Calculated properties

Task: estimate the DFT (r2SCAN) result for MgPdSn (space group Pnma).
Answer: enthalpy of formation -0.5 eV/atom

Q: What does r2SCAN+rVV10 give for Re6Te3Se8 (space group P1)?
A: The volume per atom is 25 Å^3/atom.

Task: estimate the DFT (r2SCAN) result for Co2CeGe2 (space group I4/mmm) (NM calculation).
Answer: ρ_calc 8.35 g/cm3, cohesive energy of the solid 4.72 eV/atom and density of states at the Fermi level 0.994 per eV per atom

Q: What does DFT (r2SCAN) give for NiAsSe (space group P213)?
A: The enthalpy of formation is -0.3 eV/atom.

Task: estimate the DFT (r2SCAN) result for the (110) surface of L12 Pt3Ga (space group Pm-3m).
Answer: E_surf 1.8 J/m²

Q: What does our DFT code (PBEsol) give for WSe2: monolayer WSe2 with 2 O added and 1 Se removed, structure 131bfb?
A: The energy difference ΔE with respect to the starting configuration is 0.57 eV.

Task: estimate the DFT-PBE result for the (001) surface plane of Pt2KSi2 (space group I4/mmm) (another termination).
Answer: E_surf 0.5 J/m²

Task: estimate the DFT (r2SCAN) result for NiZrSc (space group Fmmm).
Answer: enthalpy of formation -0.3 eV/atom

Q: What does VASP (PBEsol, Makov-Payne) give for the tin defect in Al24Ga24N48?
A: The energy depth of the (+/−) defect level is -0.288 eV, the effective electron correlation energy U is 0.662 eV and the optical ionisation energy is 0.909 eV.

Q: What does hybrid DFT (HSE06) give for elpasolite LuLiCs2Cl6?
A: The calculated electronic band gap is 6.7 eV.

Q: What does DFT (r2SCAN) give for the (103) surface plane of PtRhGe (space group Pnma)?
A: The E_surf is 1.5 J/m².

Task: estimate the DFT-PBEsol result for Sn2Nb4ZrSi (space group I4/mcm).
Answer: volume per atom 18 Å^3/atom